First-principles data

[r2SCAN+rVV10] Si(100)-(2×1), with one Cl on each dimer atom, reaction BuSH → SBu* + H* (by S-H scission, opening one of the surface's Si-Si bonds; BuSH = butanethiol), 1.18 nm² cell: r(H–Si) for the bond formed, product structure = 1.49 angstrom, r(S–Si) for the bond formed, product structure = 2.12 angstrom
[r2SCAN+rVV10] otherwise adsorbate-free Si(001) 2×1 surface with one P atom in the subsurface directly under the adsorption site, reaction SiH3* → SiH2* + H* (decomposition of an adsorbed fragment; the group's H moves to a surface Si atom that is three or more bonds from its site, and its Si atom bonds to a surface Si atom that is two bonds from its site) at the two atoms of one dimer (Si-SiH3 and Si-H), cell cross-section 2.36 nm² parallel to the surface (remark: a bare dimer is flat rather than buckled in some state): d_H-Si (new bond, final state) = 1.49 angstrom, bond distance of the new Si-Si bond in the product state = 2.40 angstrom
[r2SCAN+rVV10] methylated amorphous SiO2 (a model of SiOCH), with 2.8 Si-CH3 and 1.4 OH per nm², reaction CHO2* + H2 → HCOOH + H* at a full inhibitor layer of HCOOH (bound by HCOOH + OH* → CHO2* + H2O; 1.4 per nm²), 1.45 nm² cell (remark: one patch of a glass that a learned potential made; the slab may have a lower form): r(H–Si) for the bond formed, product structure = 1.47 angstrom
[r2SCAN+rVV10] Si0.75Ge0.25(001)-2×1 with Cl surface coverage, in-plane lattice constant fixed to that of Si (ε = −1.0%), reaction GeH4(g) + Cl* → H* + GeH3Cl(g) (exchange with a surface group; the two bonds swap partners) at a surface Si atom, cell cross-section 2.36 nm² parallel to the surface (remark: one random arrangement of the alloy): d_H-Si (new bond, final state) = 1.49 angstrom